Computed values

We ran r²SCAN on ZrPt9Sn2 (space group No. 123) and found that its mean Zr Bader volume is 11.3 Å3, its mean Pt Bader volume is 17.4 Å3 and its mean Sn Bader volume is 13.7 Å3.